First-principles data

Cu2CdSiTeS3 (space group Cm), neutral Cu vacancy defect, Cu-rich; r²SCAN; defect formation energy: 0.3 eV